Calculated properties

- Nb3SIBr6 (P3m1, no. 156): r2SCAN+rVV10 shifted to the HSE06 gap static refractive index n(0) 2.67, ion-clamped dielectric constant 7.14, refractive index n (λ = 589 nm) 2.90, long-wavelength refractive-index anisotropy 0.341, optical anisotropy Δn (589 nm) 1.266, E_onset (direct absorption, α = 1/μm) 1.59 eV
- Tl2NbBr2Cl4 (C2/m, no. 12): r2SCAN+rVV10 VB1–VB2 splitting in the spin channel of the VBM 1.84 eV
- RbBiS2 (R3m, no. 160): r2SCAN+rVV10 heat of formation -0.92 eV atom⁻¹
- Na2TcI6 (R-3, no. 148): r2SCAN+rVV10 heat of formation -0.77 eV atom⁻¹